Simulation summary

1. m-zirconia, chlorine-vacancy pair (ClO–VO), charge +2, spin 1/2, on the O site with 3 Zr at a mean 2.09 Å and the O site with 3 Zr at a mean 2.09 Å, about C1 symmetry, nucleus: O with 3 Zr at 2.10 to 2.14 Å, 4.71 Å from the atom with the most spin: HSE ¹⁷O HFC principal value Aii (lowest in magnitude) -2.69 MHz, intermediate-magnitude principal value of the ¹⁷O hyperfine tensor -2.75 MHz, ¹⁷O principal hyperfine coupling constant (largest in magnitude) -12.5 MHz, core-polarization contribution to the ¹⁷O isotropic hyperfine coupling constant 2.44 MHz
2. ordered AlSb₀.₇₅As₀.₂₅ in P-43m, #215, substitutional selenium on the arsenic site (SeAs), ordered alloy, at the chemical-potential limit that minimizes the defect formation energy, μ_Se = -1.65 eV and μ_As = -1.22 eV referenced to the elements: r²SCAN+rVV10 with HSE06 band edges (remark: not checked against measurements) E_form at the VBM (q = +1) -0.41 eV, formation energy with the Fermi level at midgap 0.30 eV